DFT results

We ran r2SCAN on AuPdRa₂ in P2₁/m and found that its calculated E_gap is 0.00 eV.

We ran r²SCAN+rVV10 on Bi₃Ca₂Tl₃ in Pmmm and found that its calculated E_gap is 0.00 eV.